Computed values

[DFT (r2SCAN)] low-density a-InGaZnO4 (ρ = 4.75 g/cm³), O atom (bonded to 1 In, 1 Ga and 1 Zn at 1.85 to 2.07 Å), pristine, quenched model 7 (remark: such values missed their lab check; a learned potential made the glass): quadrupole coupling C_Q of ¹⁷O = -4.69 MHz, field-gradient asymmetry η = 0.61